Simulation summary

r²SCAN gives tetragonal Hf2MnPt9 (P4/mmm, tetragonal) (ferromagnetic) (remark: doubtful: it includes the strain energy of another functional's geometry) a ΔEf of -0.96 eV atom⁻¹.

PET-OMat-S (machine-learned potential) predicts that trigonal V6NiP (P3, trigonal) has a ΔEf of -0.39 eV atom⁻¹.

GGA-PBEsol gives YSc2P3 (I4/mmm) a ΔEf of -1.55 eV atom⁻¹.

PET-OMat-S (machine-learned potential) gives orthorhombic La2Pd2Al (Fdd2, orthorhombic) a ΔEf of -0.81 eV atom⁻¹.

GGA-PBEsol gives orthorhombic Ca2AuC (Cmcm, orthorhombic) a ΔEf of 0.08 eV atom⁻¹.

GGA-PBEsol gives orthorhombic Zn2CuGaSe4 (Amm2, orthorhombic) a ΔEf of -0.52 eV atom⁻¹.

PET-OMat-S (machine-learned potential) predicts that tetragonal Ce2AsCl2I (P4mm, tetragonal) has a ΔEf of -1.65 eV atom⁻¹.

r²SCAN predicts that tetragonal Hf5MoCo4 (P4/mmm, tetragonal) has a ΔEf of -0.33 eV atom⁻¹.

GGA-PBEsol predicts that monoclinic Cr3Ge5Se2Te6 (Cm, monoclinic) has a ΔEf of -0.03 eV atom⁻¹.

PET-MAD-S 1.6+D3(BJ) (machine-learned potential) predicts that KTaN2 (Fd-3m) has a ΔEf of -1.05 eV atom⁻¹.

LDA predicts that tetragonal BaYPdNiO5 (P4mm, tetragonal) (remark: doubtful: it includes the strain energy of another functional's geometry) has a ΔEf of -2.19 eV atom⁻¹.

PBEsol+SOC predicts that Sr2IrAl2 (C2/m) (remark: doubtful: it includes the strain energy of another functional's geometry) has a ΔEf of -0.37 eV atom⁻¹.

LDA gives orthorhombic Tl2PdS2 (Cmc2_1, orthorhombic) (remark: doubtful: it includes the strain energy of another functional's geometry) a ΔEf of -0.33 eV atom⁻¹.

r²SCAN predicts that hexagonal Zr3Mo3Ge2Si (P-62m, hexagonal) has a ΔEf of -0.63 eV atom⁻¹.

MACE-MPA-0 (machine-learned potential) predicts that Ti5Se6 (R-3m) (remark: doubtful: it includes the strain energy of another functional's geometry) has a ΔEf of -0.93 eV atom⁻¹.

GGA-PBEsol predicts that SrZnO2 (P4/mmm) has a ΔEf of -1.99 eV atom⁻¹.

GGA-PBEsol gives monoclinic Sr2YInTe4 (P2/m, monoclinic) a ΔEf of -1.29 eV atom⁻¹.

LDA gives orthorhombic Na2MnS2 (Ibam, orthorhombic) (remark: not the ground state; doubtful: it includes the strain energy of another functional's geometry) a ΔEf of -0.93 eV atom⁻¹.

LDA gives CaAg4P2 (Cmmm) (remark: doubtful: it includes the strain energy of another functional's geometry) a ΔEf of -0.33 eV atom⁻¹.

PET-OMat-S (machine-learned potential) gives orthorhombic ZrTi2C (Cmmm, orthorhombic) a ΔEf of -0.45 eV atom⁻¹.

MACE-MPA-0 (machine-learned potential) gives monoclinic Sr2PbO2S2 (C2/m, monoclinic) a ΔEf of -1.77 eV atom⁻¹.

r²SCAN predicts that tetragonal SrMg2SnGe (I4mm, tetragonal) has a ΔEf of -0.51 eV atom⁻¹.

r²SCAN predicts that orthorhombic LaMn2Sn2N (Cmmm, orthorhombic) (remark: doubtful: it includes the strain energy of another functional's geometry) has a ΔEf of -0.42 eV atom⁻¹.

MACE-MPA-0 (machine-learned potential) predicts that tetragonal IrPtCuAl6 (P4mm, tetragonal) has a ΔEf of -0.46 eV atom⁻¹.

rev-vdW-DF2 predicts that rhombohedral CaAgTeCl (R-3m, rhombohedral) has a ΔEf of -1.38 eV atom⁻¹.

TM predicts that monoclinic PbGe5 (P2_1/m, monoclinic) (remark: doubtful: it includes the strain energy of another functional's geometry) has a ΔEf of 0.17 eV atom⁻¹.

LDA gives Na2AlH5 (P4/mmm) a ΔEf of -0.29 eV atom⁻¹.

GGA-PBEsol gives MgZn6S6Se (R3m) a ΔEf of -0.87 eV atom⁻¹.

HSE06 gives tetragonal MnFeHfSn2 (I-4m2, tetragonal) a ΔEf of 0.04 eV atom⁻¹.

LDA predicts that trigonal Ba3TaTi2O9 (P-3m1, trigonal) (remark: doubtful: it includes the strain energy of another functional's geometry) has a ΔEf of -3.71 eV atom⁻¹.

GGA-PBEsol predicts that SnGe3Te4 (R-3m) has a ΔEf of -0.13 eV atom⁻¹.

PET-OMat-S (machine-learned potential) predicts that W4AgRhAl6 (P-3m1) has a ΔEf of -0.08 eV atom⁻¹.